Crystal & System & Theory & Vacuum work function [eV] \\
\hline
Sc-Hf-Cu compound Sc2HfCu & (110)-oriented film, around 9 Å in thickness, indices relative to the ordered structure's axes, outermost Cu exchanged for Ag & DFT-PBEsol & 3.55 \\